{"compound": "TiVCr2N4", "space_group": "Pmmm", "method": "TASK", "net magnetic moment [μB/atom]": 0.94}